DFT results

At the GGA-PBE level, SiC (P63/mmc) (remark: doubtful: it includes the strain energy of another functional's geometry) shows an energy relative to the P3m1 structure of 792.8 meV/atom.